Simulation summary

According to r2SCAN+rVV10, one Cs atom on a free-standing pristine PtSe2 monolayer with the octahedral 1T structure (in its adsorbed configuration) (remark: this method missed its lab check) has an out-of-plane distance from the centre plane of the sheet of 4.20 Å.